Simulation summary

compound & space group & theory & remark & result \\
\hline
copper magnesium iron oxide (CuMgFeO3) & Pbca, no. 61 & r2SCAN+U & - & largest atomic moment 3.84 μB; magnetisation 0.00 T; lead of parallel spins over the best other order -64 meV per magnetic atom \\
praseodymium europium titanium oxide (PrEuTiO4) & P-1, no. 2 & r2SCAN+U & 4f moments left out & largest atomic moment 6.69 μB; magnetisation 0.00 T; lead of parallel spins over the best other order -8 meV per magnetic atom \\
GdInO2 & C2/m & r²SCAN & the magnetic order is undecided & largest atomic moment 6.86 μB; magnetisation 0.00 T; size of the spin polarisation at Fermi level 0.00 %; lead of parallel spins over the best other order -3 meV per magnetic atom \\
praseodymium cobalt oxide (Pr3CoO6) & Cmc21, no. 36 & r2SCAN+U & 4f moments left out & largest atomic moment 2.79 μB; magnetisation 0.30 T; lead of parallel spins over the best other order 1 meV per magnetic atom \\
chromium oxide (CrO) & P42/mmc, no. 131 & r2SCAN+U & - & largest atomic moment 2.87 μB; magnetisation 0.00 T; lead of parallel spins over the best other order -274.9 meV per magnetic atom \\
LiV6OF23 & P1 & r2SCAN+U+rVV10 & the magnetic order is undecided & largest atomic moment 0.79 μB; magnetisation 0.06 T; lead of parallel spins over the best other order -4 meV per magnetic atom \\
yttrium chromium germanide (Y6CrGe) & P21/m, no. 11 & r²SCAN & - & largest atomic moment 3.92 μB; magnetisation 0.00 T; size of the spin polarisation at Fermi level 0.00 %; lead of parallel spins over the best other order -14.5 meV per magnetic atom \\
Li3Mn2N6YZr2 & Pc, no. 7 & r²SCAN & - & largest atomic moment 4.02 μB; magnetisation 0.00 T; lead of parallel spins over the best other order -252 meV per magnetic atom \\
copper iron fluoride (Cu2FeF6) & C2/c, no. 15 & HSE06 & - & largest atomic moment 4.10 μB; magnetisation 0.00 T; lead of parallel spins over the best other order -58 meV per magnetic atom \\
yttrium manganese phosphide (Y2Mn3P4) & P-3m1, no. 164 & r2SCAN+rVV10 & - & largest atomic moment 3.76 μB; magnetisation 0.00 T; size of the spin polarisation at Fermi level 0.00 %; lead of parallel spins over the best other order -330 meV per magnetic atom \\
manganese titanium silicide (Mn2TiSi) & I4/mmm, no. 139 & r²SCAN & - & largest atomic moment 2.09 μB; magnetisation 0.49 T; size of the spin polarisation at Fermi level 98 %; lead of parallel spins over the best other order 44 meV per magnetic atom \\
vanadium oxide (V3O7) & I4/mmm, no. 139 & r²SCAN & the magnetic order is undecided & largest atomic moment 0.82 μB; magnetisation 0.10 T; size of the spin polarisation at Fermi level 89 %; lead of parallel spins over the best other order 1 meV per magnetic atom \\
CoCrZrO5 & Cc & r2SCAN+U & - & largest atomic moment 2.87 μB; magnetisation 0.13 T; lead of parallel spins over the best other order -99 meV per magnetic atom \\
intermetallic TaFe2Rh & P4/nmm, no. 129 & r²SCAN & - & largest atomic moment 3.14 μB; magnetisation 1.09 T; size of the spin polarisation at Fermi level 8 %; lead of parallel spins over the best other order 31 meV per magnetic atom \\
NiAs-type CoS & P63/mmc & r2SCAN+rVV10 & - & largest atomic moment 1.27 μB; magnetisation 0.00 T; size of the spin polarisation at Fermi level 0.00 %; lead of parallel spins over the best other order -34 meV per magnetic atom \\
Ti3SiO6 & Pbcm & r2SCAN+U & - & largest atomic moment 1.08 μB; magnetisation 0.00 T \\
yttrium boride (Y7B3) & P21/m, no. 11 & r²SCAN & the magnetic order is undecided & largest atomic moment 0.45 μB; magnetisation 0.11 T; size of the spin polarisation at Fermi level 4 %; lead of parallel spins over the best other order 1 meV per magnetic atom \\
SrScCoRuAg & P1 & r²SCAN & - & largest atomic moment 2.08 μB; size of the spin polarisation at Fermi level 19 % \\
manganese cobalt iridium silicide (MnCoIrSi) & F-43m, no. 216 & r2SCAN+rVV10 & - & largest atomic moment 3.41 μB; magnetisation 1.19 T; size of the spin polarisation at Fermi level 100 %; lead of parallel spins over the best other order 209 meV per magnetic atom \\
chromium vanadium fluoride (CrVF8) & P21/c, no. 14 & r2SCAN+U & - & largest atomic moment 2.37 μB; magnetisation 0.00 T; lead of parallel spins over the best other order -8 meV per magnetic atom \\
CoRhAs & Pnma & PBEsol & - & largest atomic moment 0.63 μB; magnetisation 0.00 T; size of the spin polarisation at Fermi level 0.00 %; lead of parallel spins over the best other order -8 meV per magnetic atom \\
sodium lanthanum iron oxide (NaLaFeO4) & P4/nmm, no. 129 & r2SCAN+U & the magnetic order is undecided & largest atomic moment 3.23 μB; magnetisation 0.52 T; size of the spin polarisation at Fermi level 100 %; lead of parallel spins over the best other order 2 meV per magnetic atom \\
scandium silicide (Sc4Si3) & P21/c, no. 14 & r²SCAN & the magnetic order is undecided & largest atomic moment 0.15 μB; magnetisation 0.08 T; size of the spin polarisation at Fermi level 15 %; lead of parallel spins over the best other order 2 meV per magnetic atom \\
Fe6GaIn3MnO18Ti & Pnn2, no. 34 & r2SCAN+U & - & largest atomic moment 4.25 μB; lead of parallel spins over the best other order -203 meV per magnetic atom \\